Simulation summary

DFT-r2SCAN gives AgLa2Ru (space group P4/mmm, no. 123) a quadrupole coupling size (Ru) of 8.94 MHz, a highest NQR line (Ru) of 2.68 MHz, a field gradient Vzz (Ag) of 1.85 ×10²¹ V/m² and a field gradient's asymmetry (Ag) of 0.00.
DFT-r2SCAN predicts that Ba2MgO7Si2 (space group P-421m, no. 113) has a quadrupole coupling size (Mg) of 10.1 MHz, a highest NQR line (Mg) of 3.03 MHz, a field gradient Vzz (Si) of 3.43 ×10²¹ V/m² and a field gradient's asymmetry (Si) of 0.61.
r2SCAN+U gives CoF6MnZn (space group P-31c, no. 163) a quadrupole coupling size (Co) of 98.5 MHz, a highest NQR line (Co) of 21.1 MHz, a field gradient Vzz (Mn) of 0.36 ×10²¹ V/m², a field gradient's asymmetry (Mn) of 0.00, a quadrupole coupling size (Mn) of 2.91 MHz and a highest NQR line (Mn) of 0.873 MHz.
r2SCAN+U gives BMgO5V2 (space group Pbam, no. 55) a quadrupole coupling size (B) of 2.67 MHz and a highest NQR line (B) of 1.34 MHz.